First-principles data

Fr2RbIrF6 (Fm-3m); r2SCAN with spin–orbit coupling; valence-band spin-orbit splitting Δ_SO: 0.76 eV; energy separation of the spin-split valence bands: 0.00 meV; valence-band spin-splitting strength α_v: 0.00 eV Å; conduction-electron spin splitting: 0.00 meV; linear spin-splitting coefficient of the conduction band: 0.00 eV Å
LaHPo (P-6m2); r2SCAN with spin–orbit coupling; valence-band spin-orbit splitting Δ_SO: 1.82 eV; energy separation of the spin-split valence bands: 4 meV; valence-band spin-splitting strength α_v: 0.08 eV Å; conduction-electron spin splitting: 0.00 meV